orthorhombic BaAlGaPo<sub>4</sub> (I222) / MS0 (remark: doubtful: it includes the strain energy of another functional's geometry) / mixing energy relative to BaAl<sub>2</sub>Po<sub>4</sub> and BaGa<sub>2</sub>Po<sub>4</sub> in the I422 structure 0.966 meV per atom